Calculated properties

Task: estimate the r2SCAN result for Si impurity at the coincidence interface of (111)-oriented Ir and (0001)-oriented Ti (most stable site, 1 solute atom per 1.02 nm² of interface area, commensurate at 16:13 surface cells, rotation 13.9°, ε(Ti) = 2.7% and 2.7%) (remark: an idealized interface, with no sites tried inside the Ti; the interface's composition is only metastable; a lower structure may exist).
Answer: nearest Ir neighbor distance of the Si solute 2.39 angstrom, nearest Ti neighbor distance of the Si solute 2.47 angstrom, Hirshfeld magnetic moment on the Si solute atom 0.00 μ_B and atomic volume of the Si solute (Voronoi) 13.1 Å³